Within r2SCAN+rVV10, single V atom on freestanding 1T-HfSe₂ monolayer with one Se vacancy in the top Se layer (adsorption geometry, approach from the underside) (remark: the spin state depends on the k-mesh) is found to have a Hirshfeld-partitioned spin magnetization on V of 1.11 μB and a total spin moment of the cell of 1 μB.